Computed values

Crystal; Symmetry; Case; Method; Remark; Result
amorphous indium gallium zinc oxide with an atomic ratio of In:Ga:Zn = 1:3:2; -; "O atom (bonded to 1 In, 1 Ga and 1 Zn; 2.95 Å from the defect) at an O vacancy (charge 0; the missing O was bonded to 2 In and 1 Ga; nearest metals In at 1.6 Å, Ga at 1.9 Å, In at 2.0 Å, Ga at 3.2 Å and Ga at 3.2 Å)"; DFT-r2SCAN; "such values missed their lab check; a learned potential made the glass"; "quadrupole coupling C_Q of ¹⁷O 4.57 MHz; field-gradient asymmetry η 0.64"
short-circuited LaNiO₃/BaTiO₃/LaNiO₃ (001) capacitor with a tetragonal P4mm film and NiO₂-terminated electrodes; -; 17 cation planes thick, ending in BaO, cubic perovskite LaNiO3 strained to fit the film, abrupt single-domain model, at the interface that the polarization points away from; r2SCAN+rVV10; not checked against measurements; "areal density of contacts from the film's Ba to the electrode's Ni 25.4 per nm²; shortest length of contacts from the film's Ba to the electrode's Ni 3.37 Å; mean length of contacts from the film's Ba to the electrode's Ni 3.37 Å; areal density of contacts from the film's Ba to the electrode's La 6.4 per nm²; shortest length of contacts from the film's Ba to the electrode's La 3.74 Å; mean length of contacts from the film's Ba to the electrode's La 3.74 Å"
In₂O₃ in the amorphous state; -; "O atom (bonded to 3 In; 3.37 Å from the defect) at an O vacancy holding one H (charge +1; as H on metal; the missing O was bonded to 4 In; nearest metals In at 2.2 Å, In at 2.2 Å, In at 2.4 Å, In at 2.6 Å and In at 3.6 Å)"; HSE06 on r2SCAN geometries; "such values missed their lab check; a learned potential made the glass; includes a lasting rearrangement of the glass"; quadrupole coupling C_Q of ¹⁷O 3.42 MHz
amorphous indium gallium zinc oxide with an atomic ratio of In:Ga:Zn = 1:1:2; -; In atom (bonded to 5 O at 2.05 to 2.20 Å), melt-quench model no. 1, without defects; HSE06 on r2SCAN geometries; "such values missed their lab check, which had only other elements; a learned potential made the glass"; quadrupole coupling C_Q of ¹¹⁵In 108 MHz
bare (111) face of copper; -; "reaction Ru(tmm)(CO)3 → Ru(tmm)(CO)2* + CO* (Ru(tmm)(CO)3 = tricarbonyl(trimethylenemethane)ruthenium) at a full inhibitor layer of pyridine (bound by pyridine → C5H4N* + ½ H2; 4.7 per nm²), less one molecule per cell,, surface cell area 1.48 nm², p = 10 Pa"; transition-state theory on rev-vdW-DF2//r2SCAN+rVV10; "not checked against measurements; an unconfirmed saddle; the inhibitors move aside, over an unknown barrier; the product can fall back, so it assumes a further step that takes 1 s; with estimated vibrations"; "log10 of the net rate per site in s⁻¹, ignoring competing reactions (150 °C) -29.4; log10 of the net rate per site in s⁻¹, ignoring competing reactions (250 °C) -26.3; log10 of the net rate per site in s⁻¹, ignoring competing reactions (350 °C) -24.2"
gas-phase ion-pair formation e⁻ + In(C5Me5)Me → InMe⁺ + C5Me5⁻ + e⁻; -; -; PBE0-D3(BJ)//ωB97X-D3(BJ); not checked against measurements; thermochemical threshold energy at 0 K 7.04 eV
an isolated pair of neutral Ti and Bi atoms; -; lowest electronic state found, head-on collision, by centre-of-mass energy; scalar-relativistic LDA; not checked against measurements; "distance of closest approach (at 300 eV) 0.898 Å; distance of closest approach (at 1000 eV) 0.653 Å; distance of closest approach (at 3000 eV) 0.4653 Å"
Mo(C₆H₆) on O-precovered Mo(110) (8.0 O/nm²); -; supercell area of 1.12 nm²; r2SCAN+rVV10//rev-vdW-DF2; "the same calculation in rev-vdW-DF2 missed its lab check on clean surfaces; it binds differently on the clean surface"; change in adsorption energy from the clean surface (positive if weaker) 0.90 eV
gaseous ZnEt2(NCMe); -; name: (acetonitrile)diethylzinc; ωB97M-V without VV10//ωB97X-D3(BJ); -; dipole moment 5.96 D
GaN(101̄0) passivated with a single OH on every outermost Ga and a single H on every outermost N; -; etch step *Ga + *OH + HCl(g) → *Ga-Cl + H2O(g) (HCl turning OH into H2O), cell area 0.99 nm²; r2SCAN+rVV10; -; change in the cell's outward dipole (after the step, with any gaseous product gone, from the surface before the step) -0.15 e Å
tetragonal Ti₂N; P4₂/mnm; Cu diffusion via vacancies, occupying the Ti lattice site, associated with a missing Ti atom; DFT-r2SCAN; this method missed its lab check; activation energy of diffusion at a fixed vacancy concentration 1.93 eV
the reaction CH3CH* → CH3C* + H* on Al-terminated RuAl(100); -; -; r2SCAN+rVV10//rev-vdW-DF2; the same calculation in rev-vdW-DF2 missed its lab check; activation barrier from the adsorbed reactant 1.39 eV
the reaction ScI2* → ScI* + I* on Al/Sc-terminated Al3Sc(111); -; -; harmonic transition-state theory on optB88-vdW//rev-vdW-DF2; the same calculation in rev-vdW-DF2 missed its lab check on barriers; "log10 of the forward rate constant in s⁻¹ (200 °C) 3.7; log10 of the forward rate constant in s⁻¹ (300 °C) 5.2; log10 of the forward rate constant in s⁻¹ (400 °C) 6.3; log10 of the backward rate constant in s⁻¹ (300 °C, per site at unit coverages) 12.2"
gaseous ZnMe(SiH3); -; name: methyl(silyl)zinc; ωB97M-V//ωB97X-D3(BJ); -; change in the cation's energy on relaxing from the neutral's geometry -0.48 eV
beta-Si₃N₄; -; H dopant on a N site, N(2c) site on the threefold axis, neutral, off-center H, defect concentration 1 × 10²⁰ cm⁻³, directionally averaged; HSE06 (partly with r2SCAN force constants) + T-matrix and Boltzmann transport; "the same calculation in r2SCAN missed its lab check; this method makes the pure crystal's conductivity far too high; rough, as an atom is too loosely held to be harmonic"; "lattice thermal conductivity at 300 K (free paths limited by boundaries to 20 nm) 17.9 W/(m K); lattice thermal conductivity at 300 K (free paths limited by boundaries to 100 nm) 33.1 W/(m K); lattice thermal conductivity at 300 K (free paths limited by boundaries to 1000 nm) 52.4 W/(m K)"
cubic InP; F4̄3m; ISF lying in the (111) plane, 3% tensile strain normal to the plane, including the work done against the constant normal stress, periodic repeat of 49 Å; DFT-r2SCAN; "not checked against measurements; a shift away from the gap comes only from the repetition"; "calculated band gap narrowing -0.003 eV; valence band edge relative to the perfect crystal's 0.007 eV; conduction band edge relative to the perfect crystal's 0.010 eV"
amorphous In-Zn-O with In:Zn = 1:5; -; "Zn atom (neighbours O at 1.95, 2.00, 2.02 and 2.02 Å; nearest metal Zn at 2.74 Å; 2.42 Å from the defect) at interstitial H (charge 0; as H on metal; nearest metals Zn at 1.7 Å, Zn at 1.7 Å, Zn at 2.4 Å, Zn at 2.7 Å and Zn at 2.8 Å)"; HSE06 on r2SCAN geometries; "a learned potential made the glass; the isotropic part lacks core polarization; this form is never the stable one in HSE06"; "isotropic ⁶⁷Zn hyperfine coupling -9.7 MHz; principal ⁶⁷Zn hyperfine value (smallest in size) -9.1 MHz; principal ⁶⁷Zn hyperfine value (middle in size) -9.9 MHz; principal ⁶⁷Zn hyperfine value (largest in size) -10.0 MHz"
gas-phase formation of RuHCl(CO)₃ and BH₂Cl from RuCl₂(CO)₃ and BH₃ via ligand exchange; -; -; CCSD(T)//ωB97X-D3(BJ); "not checked against measurements; its basis overbinds saddles with such heavy atoms, so the barrier is probably too low"; transition-state enthalpy at 298 K (relative to the separated reactants, singlet path, step 2 of 2) -108.9 kJ/mol
TaP; I41md; free-standing 2.28 nm thick (001) film, 16 atomic layers, unlike faces with the top one Ta-terminated; DFT-r2SCAN; "magnetic here, unlike the bulk, perhaps spuriously; functionals differ widely on its moments"; density of states at the Fermi level 0.259 states/(eV atom)
an antiparallel bilayer of PtSe2 on GaSe in AbbA BaC stacking; -; sites lettered from the bottom, anions in capitals, strained to a common lattice; DFT (LDA); not checked against measurements; "valence band maximum relative to the vacuum above -5.586 eV; conduction band minimum relative to the vacuum above -4.508 eV"
half-Heusler HfRuSb; -; r2SCAN-relaxed structure; DFT-HSE06; -; "ballistic conductance per area (across the (001) plane) 0.713 ×10¹⁵ S/m²; ballistic conductance per area (across the (110) plane) 0.694 ×10¹⁵ S/m²; ballistic conductance per area (across the (111) plane) 0.684 ×10¹⁵ S/m²"
amorphous indium gallium zinc oxide with an atomic ratio of In:Ga:Zn = 4:2:3; -; "Zn atom (bonded to 4 O; 3.44 Å from the defect) at interstitial H (charge +1; as a hydroxyl; nearest metals Zn at 2.5 Å, In at 2.6 Å, In at 2.9 Å, In at 3.1 Å and Ga at 3.2 Å)"; HSE06 on r2SCAN geometries; "such values missed their lab check; a learned potential made the glass"; quadrupole coupling C_Q of ⁶⁷Zn -15.2 MHz
1,3-dimethylimidazol-2-ylidene adsorbed on bare Cu2O(111); -; intact molecule, surface coverage 0.81 nm^-2; r2SCAN+rVV10; at best metastable, as a reacted form is lower in r2SCAN+rVV10; "shortest bond from adsorbate C to surface Cu 1.89 Å; largest change in C-N bond length on adsorption -0.010 Å"
γ-InSe; -; interstitial Mo atom; r2SCAN+rVV10 with HSE06 band edges; a lower state may be missing; "zero phonon line (hole capture at charge +1) 0.68 eV; relaxation energy (hole capture at charge +1) 0.12 eV; emission width at 300 K (hole capture at charge +1) 0.19 eV"
gas-phase reaction Si(CH3)3(OC(CF3)(CHC(CF3)(O))) → Si(CH3)3(OC(CF3)(CHCO)) + CF3; -; -; CCSD(T)//PBE0-D3(BJ); not checked against measurements; reaction enthalpy at 298 K 352.3 kJ/mol
gas-phase reaction LaF3 + NH3 → LaF2(NH2) + HF; -; -; CCSD(T)//PBE0-D3(BJ); not checked against measurements; reaction enthalpy at 298 K 131.7 kJ/mol
Au; Fm-3m; r2SCAN structure; DFT-PBEsol; -; product ρλ of resistivity and mean free path (constant mean free path) 8.54 ×10⁻¹⁶ Ω m²
alpha-quartz SiO₂; -; P dopant on a Si site adjacent to an O vacancy defect, lowest-energy configuration for each charge state; DFT-HSE06; "depends on the cell's size; not checked against measurements"; "lowest principal value of the elastic dipole (positive if it expands the crystal) (charge -1, Fermi level at the valence band top) -13.8 eV; middle principal value of the elastic dipole (positive if it expands the crystal) (charge -1, Fermi level at the valence band top) 0.4 eV; highest principal value of the elastic dipole (positive if it expands the crystal) (charge -1, Fermi level at the valence band top) 4.0 eV"
F atom elimination from GeF₂Cl₂ upon gas-phase electron capture to leave the GeFCl₂⁻ anion; -; -; ωB97M-V//ωB97X-D3(BJ); not checked against measurements; thermochemical threshold energy at 0 K 1.26 eV
interstitial H near the interface of Al2O3 on As-terminated In0.5Ga0.5As(001); -; 1.6 Å into the In0.5Ga0.5As from interface 2, the lower As-terminated (001) face of In0.5Ga0.5As against Al2O3, bonded to 1 As at charge +1, bonded to 1 As at charge -1, Fermi level at the VBM of In0.5Ga0.5As, against H2 molecules; HISS; "one site in one model; not checked against measurements"; "formation energy (charge +1) -0.45 eV; formation energy (charge 0) 0.30 eV"
interstitial hydrogen near the interface between Si₃N₄ and Si(001); -; 1.3 Å into the amorphous Si3N4 from interface 2, bonded to 1 N at charge +1, bonded to 1 Si at charge -1, Fermi level at the VBM of Si, against H2 molecules; HISS; "one site in one model; not checked against measurements"; formation energy (charge +1) -1.39 eV
polar orthorhombic (Pca21) ZrO2 with Mo on 6.25% of the cation sites and compensating vacancies on 3.12% of the cation sites; -; stress-free, one quasi-random Zr29Mo2O64 cell, uniform polarization reversal with the polar and spacer layers swapping roles; DFT-r2SCAN; "not checked against measurements; the saddle didn't fully converge; another path to the same state is lower"; switching barrier 63.3 meV per formula unit